Task: estimate the LAK result for cubic LiPd2 (Fd-3m, No. 227).
Answer: density of electronic states g(E) within roughly 0.4 eV on either side of the Fermi level 0.439 states/eV per atom

Q: What does LDA give for a neutral S interstitial in NbW3S7Se (P3m1) (36-atom cell, from the pure elements) (remark: doubtful: it includes the strain energy of another functional's geometry)?
A: The E_f is 1.21 eV.

Q: What does LDA give for a slab cut parallel to the (110) plane of MgTaPt2 (~12 Å thick, outermost Mg replaced by In) (remark: doubtful)?
A: The density of electronic states g(E) within roughly 0.2 eV on either side of the Fermi level is 0.492 states/eV per atom.

Q: What does MACE-MPA-0 (machine-learned potential) give for cubic RhSbS (P2_13, No. 198)?
A: The mean atomic volume is 18.9 A^3/atom.

Task: estimate the r2SCAN result for a (001)-oriented monoclinic Sn3AsTe2 surface (C2/m, No. 12) (film thickness 13.1 Å).
Answer: density of electronic states g(E) within roughly 0.2 eV on either side of the Fermi level 0.385 states/eV per atom

Q: What does r2SCAN give for a neutral As-on-Al antisite defect (AsAl) (site 1 of 2) in orthorhombic Ga3Al4As7 (Imm2, No. 44) (28-atom host supercell)?
A: The mean outward displacement of first-shell atoms from the defect site is 0.144 Å and the maximum atomic displacement in the host lattice is 0.173 Å.

Task: estimate the HSE06 result for Sr4Pd6Cu2SnSb7 (Cm) (middle pair).
Answer: density of electronic states g(E) within roughly 0.4 eV on either side of the Fermi level 0.340 states/eV per atom

Task: estimate the PBEsol result for a neutral Mg vacancy in MgSc3N (Pm-3m) (35-atom cell, from the pure elements).
Answer: E_f 2.08 eV

Task: estimate the r2SCAN result for a (010)-oriented orthorhombic Ag2AsS3 surface (Imm2, No. 44) (film thickness 11.4 Å).
Answer: calculated E_gap 0.00 eV

Q: What does r2SCAN give for a slab cut parallel to the (110) plane of Hf2Pt2GaBi (~9 Å thick, outermost Bi replaced by Sb)?
A: The work function Φ is 4.16 eV.

Task: estimate the r2SCAN result for Fe substituting for Zn (next to 4 Se) in HgZn2Se2Te (P3m1) (1 in 8).
Answer: lattice parameter a 4.231 Å, c-axis lattice parameter 10.37 Å and relative change in volume per atom 0.024 %

Task: estimate the HSE06+D3 result for rhombohedral WSTe (R3m, No. 160).
Answer: lattice parameter a 3.313 Å, c-axis lattice parameter 40.43 Å, ρ 8.903 g/cm³, mean nearest-neighbor separation 2.506 Å and mean interlayer spacing ⟨d⟩ 6.739 Å

Q: What does r²SCAN+rVV10 give for a neutral Ni-on-Co antisite in FeCo2PtNi4 (Pmmm) (32-atom cell)?
A: The density of electronic states g(E) within roughly 0.4 eV on either side of the Fermi level is 0.752 states/eV per atom, the spin polarisation of the electronic states near the Fermi level is -63.42 %, the total spin moment per cell is 39.37 Bohr magnetons and the largest local spin magnetic moment μ_spin is 3.061 Bohr magnetons.

Task: estimate the r2SCAN result for a slab cut parallel to the (001) plane of vanadium tetraphosphide (film thickness ~8 Å).
Answer: work function Φ 5.15 eV

Q: What does mBEEF give for Si10C9Br (Cm) (close pair) (remark: doubtful: it includes the strain energy of another functional's geometry)?
A: The pair interaction energy E_int (negative values indicate attraction) is -2.101 eV.

Q: What does HSE06 give for Li substituting for Al (site 1 of 3) in MnAl6 (Cmcm) (1 in 24)?
A: The substitution energy E_sub is 0.56 eV.